Computed values

VO (Pmmn), element: O
functional: harmonic phonons (r2SCAN+U, with PBEsol+U's Born charges)
square root of the one-axis MSD of oxygen atoms at 0 K calculated with r²SCAN+U: 0.0517 Å
square root of the one-axis MSD of oxygen atoms at 298 K calculated with r²SCAN+U: 0.067 Å

HfV2O6 (Pbcn, No. 60), element: O
functional: harmonic phonons (r2SCAN+U, with PBEsol+U's Born charges)
square root of the one-axis MSD of oxygen atoms at 0 K calculated with r²SCAN+U: 0.0533 Å
square root of the one-axis MSD of oxygen atoms at 298 K calculated with r²SCAN+U: 0.072 Å